Simulation summary

## the reaction RhCl(PF3)2* → RhCl(PF3)* + PF3* on Rh(211) precovered with 7.3 CO per nm², 1.78 nm² cell
harmonic transition-state theory on optB88-vdW//rev-vdW-DF2 results
remark: the same calculation in rev-vdW-DF2 missed its lab check on clean surfaces' barriers; it may split as it lands; may be too fast, as any rise to the separated fragments isn't counted
200 °C forward rate constant, log10(k/s⁻¹): 11.0
300 °C forward rate constant, log10(k/s⁻¹): 11.2
400 °C forward rate constant, log10(k/s⁻¹): 11.4

## sinoite (disilicon dinitride oxide), Sb substituting for Si, M$_{tot}$ = 0 μ_B at q = -1, M$_{tot}$ = 1 μ_B at q = -2
DD-r2SCAN results
remark: one charge is never the lowest (negative U); the same atoms are lower as another defect; such values missed their lab check
emission FWHM at 0 K for hole capture in charge state -2: 0.56 eV

## monoclinic zirconium dioxide [P2$_{1}$/c, no. 14], complex formed by Cl substituting for O and C substituting for O, charge -2, spin 1/2, on the O site with 4 Zr at a mean 2.21 Å and the O site with 3 Zr at a mean 2.09 Å, about C1 symmetry, nucleus: Zr with 7 O at 2.06 to 2.28 Å, 3.11 Å from the atom with the most spin
DD-PBE0 on HSE06 geometries results
remark: hardly checked against measurements for such a metal; the orbital term is left out, and may be large; the isotropic part lacks core polarization
axial hyperfine parameter b of ⁹¹Zr (defined by A∥ = a + 2b): -7.24 MHz

## rhombohedral LAO, complex formed by an O vacancy defect and Si substituting for Al, minimum-energy configuration at every charge state
DFT-HSE06 results
remark: rough, as the host's stress is far from linear; not checked against measurements
lowest principal value of the defect elastic dipole, q = +1, Fermi energy at the valence-band maximum (expansion positive): -9.0 eV
intermediate principal value of the elastic dipole tensor (positive = expansive) for charge state +1, Fermi level at the VBM: -4.9 eV
P$_{1}$ in the +1 charge state for E$_{F}$ = E$_{v}$ (elastic dipole principal values ordered P$_{1}$ ≥ P$_{2}$ ≥ P$_{3}$, positive for dilatation of the crystal): -4.6 eV

## Os$_{2}$Al$_{3}$ [I4/mmm, no. 139], freestanding 0.88-nm-thick (110)-oriented thin film, 4-layer slab
DFT-r2SCAN results
remark: not checked against measurements
energy per atom relative to the bulk crystal at 0 K: 0.454 eV/atom
excess energy normalized by the nominal surface area at 0 K: 2.34 J m-2

## iPrOH adsorbed on Si(111), with one Cl on each top Si atom, non-dissociative adsorption, θ = 0.87 nm⁻²
rev-vdW-DF2//r2SCAN+rVV10 results
remark: not checked against measurements
E$_{ad}$ (negative values indicate attraction to the surface): -0.24 eV

## RuSi (ruthenium monosilicide) [Pm$\bar{3}$m, no. 221], Co substituting for Ru, chemical-potential range limited by precipitation of the pure elements or by vacancies forming spontaneously, without other compounds as competing phases
optB86b-vdW on r2SCAN geometries results
remark: not checked against measurements; a structure wasn't relaxed in its final electronic state
defect formation energy of dissolved Co, Ru-rich chemical potentials, bulk Co reference: 0.26 eV
defect formation energy of dissolved Co, Si-rich chemical potentials, bulk Co reference: -0.34 eV

## gas-phase abstraction Ni(Me-amd)2 + H → Ni(CH3NC(CH3)NCH2)(Me-amd) + H2, Me-amd: N,N'-dimethylacetamidinate
transition-state theory with Eckart tunneling on PBE0-D3(BJ)//ωB97X-D3(BJ) results
remark: not checked against measurements; spin-contaminated
log₁₀[k$_{∞}$(100 °C)/(cm³ molec⁻¹ s⁻¹)]: -9.2
log₁₀[k$_{∞}$(200 °C)/(cm³ molec⁻¹ s⁻¹)]: -9.5
log₁₀[k$_{∞}$(300 °C)/(cm³ molec⁻¹ s⁻¹)]: -9.7
log₁₀[k$_{∞}$(400 °C)/(cm³ molec⁻¹ s⁻¹)]: -9.8

## Si$_{3}$H$_{8}$ adsorbed on Si-terminated tetragonal MoSi$_{2}$(112) precovered with 1.8 C$_{6}$H$_{6}$ per nm², cell cross-section 1.65 nm^2
RPBE//rev-vdW-DF2 results
remark: the same calculation in rev-vdW-DF2 missed its lab check on clean surfaces; the clean surface's cell may differ in width
change in adsorption energy relative to the clean surface (positive = weaker binding): 0.10 eV

## m-hafnia, complex formed by W substituting for Hf and S substituting for O, q = +2, 3-fold coordinated O site, host O–Hf bond lengths 2.04–2.14 Å
DFT-r2SCAN results
remark: such values missed their lab check, which had only other elements; the frozen core may make Hf's shifts 10 to 20% too large
initial-state contribution to the Hf 4f XPS binding-energy shift from the pristine crystal, averaged over 2 atoms 3.0 Å from the defect centre: 0.50 eV
initial-state Hf 4f core-level shift ΔE$_{B}$ with respect to the perfect crystal for the atom at 3.3 Å from the defect centre: 0.61 eV
initial-state Hf 4f core-level shift ΔE$_{B}$ with respect to the perfect crystal for the atom at 3.4 Å from the defect centre: 0.34 eV
initial-state Hf 4f core-level shift ΔE$_{B}$ with respect to the perfect crystal for the atom at 4.3 Å from the defect centre: 0.59 eV

## reaction Ru(C6H6)(chd)* → Ru(cyclo[CCHCHCHCHCH])(chd)* + H* on Al-terminated RuAl(100) precovered with 22.3 Ru per nm², 1.61 nm² cell, chd: 1,3-cyclohexadiene
optB88-vdW//rev-vdW-DF2 results
remark: the same calculation in rev-vdW-DF2 missed its lab check on clean surfaces' barriers; the barrier may be far too high, as the path may not begin at the reactant's lowest pose; the program warned about an electronic state; the search may have missed a lower arrangement of the layer; a lower path, on which other bonds change too, may exist; the barrier may be too low, as DFT didn't follow the whole path
transition-state energy referenced to the vapor-phase reactant: -5.11 eV

## Au [Fm-3m], La on Au's site at the coherent twin boundary on (111)
PBEsol on rescaled r2SCAN geometries (VASP) results
remark: not checked against measurements
E$_{seg}$ at the site nearest the fault plane, negative for binding: -0.054 eV

## amorphous In-Ga-Zn oxide (In:Ga:Zn = 1:4:1), O atom (bonded to 3 Ga and 1 Zn; 3.50 Å from the defect) at interstitial H (charge +1; as a hydroxyl; nearest metals Zn at 2.5 Å, Ga at 2.5 Å, Ga at 2.6 Å, Zn at 2.6 Å and Ga at 2.7 Å)
DFT-r2SCAN results
remark: not checked against measurements; a learned potential made the glass; without the cell's charged background, about 0.2 eV higher per unit of positive charge; with the core hole its sign may differ
initial-state O 1s binding energy relative to the average for oxygen in the defect-free film: 0.25 eV
defect-induced initial-state shift in the O 1s binding energy of the same atom: 0.10 eV

## amorphous ternary oxide containing gallium and zinc in a mole ratio of 1 to 1, Ga atom (bonded to 4 O; 3.47 Å from the defect) at interstitial H (charge -1; as H on metal; nearest metals Ga at 1.5 Å, Zn at 2.1 Å, Ga at 2.7 Å, Zn at 2.9 Å and Ga at 3.1 Å)
DFT-r2SCAN results
remark: such values missed their lab check; a learned potential made the glass; usually not the lowest form at this charge; includes a lasting rearrangement of the glass
nuclear quadrupole coupling constant C_Q of ⁷¹Ga: 13.8 MHz
quadrupole asymmetry parameter η: 0.29

## clean hexagonal La$_{2}$O$_{3}$(0001), C atom (bonded to 2 O and C, and to O and La of the surface) of intact adsorbed acetic acid, 0.83 nm⁻² coverage
r2SCAN ΔSCF on r2SCAN+rVV10 geometries results
remark: its lab check passed, but had no case like this; at best metastable, as a reacted form is lower; a little less sure, as it converged slowly
E$_{B}$(C 1s) (adsorbate-free surface E$_{vac}$ = 0, calibrated to one experimental line): 293.15 eV

## bare Ir(111), band of the Ir-C stretch of CH2 bonded to C and Ir (mixed with the skeletal bend at CH bonded to two C, Ir and Pt; skeletal bend at C bonded to three C and Pt; one mode per cell) at the reacting site after the step Pt(MeCp)Me3 → C9H15Pt* + H* (Pt(MeCp)Me3 dissociates at a C-H bond of the ring's methyl), 1.0 nm² cell
rev-vdW-DF2 results
remark: the product may have lower forms
mean internuclear distance r of the bonds taking part in the stretch: 2.140 Å

## Ge(100)-p(2×2) (clean, buckled dimers), Cl atom (in Cl3Zr; bonded to Zr; one of 2 alike) of the adsorbed product of the step ZrCl4 → ZrCl3* + Cl*, 0.78 nm⁻² coverage
PBEsol ΔSCF on r2SCAN+rVV10 geometries results
remark: not checked against measurements; the product may have lower forms
Cl 2p3/2 binding energy shift relative to Cl bonded to Zr in gas-phase ZrCl$_{4}$: -2.91 eV

## a-InGaZnO (In:Ga:Zn = 2:1:3), O atom (bonded to 1 In and 2 Zn at 1.92 to 2.13 Å), pristine, quenched model 6
LAK on r2SCAN geometries results
remark: such values missed their lab check; a learned potential made the glass
¹⁷O quadrupolar coupling constant C_Q: -1.47 MHz

## gas-phase conversion of RhH$_{2}$Cl to RhH$_{3}$ via protonolysis by H$_{2}$ with release of HCl
CCSD(T)//ωB97X-D3(BJ) results
remark: the same calculation in ωB97M-V missed its lab check on transition metals' reaction enthalpies
molar reaction enthalpy Δ$_{r}$H at T = 298 K: 19.4 kJ/mol

## MgO (magnesium oxide), Au$_{\mathrm{i}}$ migration, path: the lowest for long-range travel, charge -1
DFT-PBEsol results
remark: not checked against measurements
E$_{m}$: 0.91 eV

## clean nickel (111) surface, ordered monolayer of the phosphonic acid C11H23O3P (R-PO(OH)2 → RPO3H* + ½ H2, R = undec-10-enyl), molecules packed at 3.85 per nm², 1 to a cell
optB88-vdW on rev-vdW-DF2 geometries results
remark: not checked against measurements
energy of reaction per attached molecule starting from the unfunctionalised substrate and the gas (negative if downhill): -2.70 eV

## excess B atom in non-crystalline Ta$_{39}$Al$_{14}$N$_{47}$, atom relaxed after insertion at the largest voids, unweighted mean over sites
DFT-r2SCAN results
remark: a learned potential made the glass
QTAIM charge of B at the equilibrium position: 0.93 e
Bader atomic volume of B in the relaxed resting position: 5.8 Å3
magnetic moment of B at rest: 0 Bohr magnetons
relaxed NN distance around B: 1.55 Å

## aqueous reaction in which a water molecule cleaves the B-O bond of B(OH)$_{2}$-OSi(OH)$_{3}$ (model cluster for borosilicate glass), without additional explicit water molecules, etchant 1 mol L⁻¹, direct path (no adduct)
LC-ωPBE-D3(BJ)/SMD//B3LYP-D4 results
remark: this method missed its lab check
Gibbs free energy barrier at 25 °C (largest rise from the reactants or any preceding minimum): 144.2 kJ/mol
per-bond log10 TST rate (rate in s⁻¹) in water alone at T = 25 °C: -12.5

## a-InGaZnO (In:Ga:Zn = 1:1:2), O atom (neighbours Zn at 1.98 Å (which has 4 O), Zn at 2.01 Å (2 O), In at 2.19 Å (6 O), In at 2.26 Å (5 O); 2.77 Å from the defect) at an O vacancy with one H 2.1 Å away (charge 0; as H on metal; the missing O was bonded to 1 In, 1 Ga and 2 Zn; the metals nearest to the vacant site are Zn at 1.6 Å, Zn at 1.9 Å, In at 2.2 Å, Ga at 3.0 Å and Ga at 3.5 Å)
HSE06 on r2SCAN geometries results
remark: not checked against measurements; a learned potential made the glass; it may ionize in a larger cell; this form is never the stable one in HSE06
¹⁷O a$_{iso}$: -28.6 MHz
¹⁷O hyperfine coupling A$_{xx}$ (smallest-magnitude principal value): -21.1 MHz
principal value of A(¹⁷O) with the second-largest magnitude: -21.4 MHz
largest-magnitude ¹⁷O A-tensor principal component: -43.4 MHz